Computed values

Within r2SCAN, with a core hole, Ca₂MgTe₃ in P3̄m1 (element: Te) is found to have an average Te 3d5/2 core-electron binding energy (CEBE) in the core-hole approach of 571.76 eV and a range of Te 3d5/2 core-level binding energies across sites of 0.01 eV.